Computed values

Task: estimate the PBEsol result for NiCuIn4 (space group P4/mmm).
Answer: density of states within about 0.2 eV of the Fermi level 0.352 states/eV per atom

Q: What does r2SCAN+SOC give for the (1 0 0) face of GaAuMg2Sr (space group #107) (film thickness 8.9 Å)?
A: The density of states within about 0.2 eV of the Fermi level is 0.678 states/eV per atom.

Task: estimate the PBEsol result for the (10-10) face of Sn3Pd2Y3 (space group #189) (film thickness 13.1 Å) (remark: doubtful).
Answer: density of states within about 0.2 eV of the Fermi level 0.629 states/eV per atom

Task: estimate the HSE06 result for the (0 0 1) face of PtCaSi (space group #198) (film thickness 6.3 Å).
Answer: density of states within about 0.2 eV of the Fermi level 0.402 states/eV per atom

Task: estimate the BLYP result for the (1 0 0) face of Ga3IrLa (space group #107) (film thickness 8.6 Å) (remark: doubtful).
Answer: density of states within about 0.2 eV of the Fermi level 0.546 states/eV per atom

Task: estimate the HSE06 result for the (001) surface of BaIn3Bi2 (space group C2/m) (7.9 Å film) (remark: doubtful).
Answer: density of states within about 0.2 eV of the Fermi level 0.292 states/eV per atom

Q: What does rev-vdW-DF2 give for Sn2GeSe6 (space group #12)?
A: The density of states within about 0.2 eV of the Fermi level is 0.178 states/eV per atom.

Task: estimate the r2SCAN result for a (100) thin film of Pd2Pt5Fe5 (~12 Å thick, indexed on the ordered crystal's axes, outermost Fe replaced by Co).
Answer: density of states within about 0.2 eV of the Fermi level 0.652 states/eV per atom, spin polarisation near the Fermi level -39.59 % and largest spin moment on one atom 3.433 μB

Task: estimate the r2SCAN result for the (1 0 1) face of In4AuNi (space group #123) (film thickness 14.6 Å).
Answer: density of states within about 0.2 eV of the Fermi level 0.428 states/eV per atom

Q: What does SCAN+rVV10 give for rock salt ErS (remark: not the ground state)?
A: The density of states within about 0.2 eV of the Fermi level is 3.361 states/eV per atom, the mean Fermi velocity is 0.761 10⁵ m/s, the spin polarisation near the Fermi level is -92.79 % and the largest spin moment on one atom is 2.575 μB.

Q: What does rVV10 give for a two-dimensional structure of Sb3Se4 (space group #166) (1 ML)?
A: The density of states within about 0.2 eV of the Fermi level is 0.365 states/eV per atom.

Q: What does r2SCAN give for a (001) thin film of Al2RhLa (~11 Å thick, indexed on the ordered crystal's axes, outermost Al replaced by Ga)?
A: The density of states within about 0.2 eV of the Fermi level is 0.637 states/eV per atom.